At the DFT (LDA) level, monoclinic ordered NbAs0.25P0.75 (C2) shows a distance from niobium to the closest atom in its first coordination shell of 2.500 angstrom and a first-shell Nb bond distance (max.) of 2.560 angstrom.
According to DFT-PBEsol, monoclinic AsNbP (Cm) has a distance from niobium to the closest atom in its first coordination shell of 2.554 angstrom and a first-shell Nb bond distance (max.) of 3.307 angstrom.
At the DFT-PBEsol level, monoclinic AsNb2P3Ta2 (Cm) shows a distance from niobium to the closest atom in its first coordination shell of 2.520 angstrom and a first-shell Nb bond distance (max.) of 2.590 angstrom.
At the DFT-r2SCAN level, monoclinic CN2Nb4Ta2 (C2) shows a distance from niobium to the closest atom in its first coordination shell of 2.169 angstrom and a first-shell Nb bond distance (max.) of 2.178 angstrom.
According to DFT-r2SCAN, monoclinic As4MoNb (Cm) has a distance from niobium to the closest atom in its first coordination shell of 2.653 angstrom and a first-shell Nb bond distance (max.) of 3.377 angstrom.
According to DFT-r2SCAN, monoclinic NbO2 (C2/m) (remark: doubtful) has a distance from niobium to the closest atom in its first coordination shell of 1.778 angstrom.
At the DFT-PBEsol level, monoclinic MoNb2O8V (Pm) shows a distance from niobium to the closest atom in its first coordination shell of 1.944 angstrom and a first-shell Nb bond distance (max.) of 2.070 angstrom.
According to PBE+D3(BJ), monoclinic Cl2NbS2 (C2/m) has a distance from niobium to the closest atom in its first coordination shell of 2.482 angstrom and a first-shell Nb bond distance (max.) of 2.872 angstrom.